DFT results

Formula, System, Theory, Remark, Result
Pca2_1 ZrO2 (001) slab in vacuum (6 cation layers), "polar axis: c, biaxial strain: +3%, adsorbates per 28 Å² cell: 1 OH⁻ (positive face) + 1 H⁺ (negative face)", LDA on r2SCAN+rVV10 geometries, "not checked against measurements; includes the effect of the field from its faces' net charge; rough, as the bare film leaves this phase", "energy change from the bare film (per pair of charges put on the faces, taking up H2O, negative if favorable) -0.389 eV"
unsupported 8-cation-layer HfO2 (100) slab cleaved from the tetragonal P42/nmc phase, "both surfaces with 2 × (2 F in place of one O) per 37 Å² cell each, indexed to a 3.6 Å × 3.6 Å × 5.2 Å cell", r2SCAN on r2SCAN+rVV10 geometries, "not checked against measurements; it may have no barrier to the lower form; rough, as the bare film leaves this phase; only metastable", "energy change from the bare film (per O replaced by 2 F, taking up HF and giving off H2O, negative if favorable) -2.081 eV"